First-principles data

bare TiN(100) versus amorphous Si3N4 with 4.3 NH2 and 4.3 NH per nm², initial uptake of tricarbonyl(1,3-cyclohexadiene)ruthenium after the inhibitor butanethiol (100 Pa; a full layer wherever it stays), precursor at 10 Pa; transition-state theory on r2SCAN+rVV10 (no better than guessing on published processes) (remark: this method missed its lab check on sticking probabilities; first steps on ideal surfaces, not a film's selectivity; one patch of a glass that a learned potential made; the slab has a lower form; this approach missed its lab check on selectivity; uptake on TiN(100) is rough); lg of the uptake rate on TiN(100) relative to that on Si$_3$N$_4$, at 150 °C: -50.0; lg of the uptake rate on TiN(100) relative to that on Si$_3$N$_4$, at 250 °C: -40.6; lg of the uptake rate on TiN(100) relative to that on Si$_3$N$_4$, at 350 °C: -34.3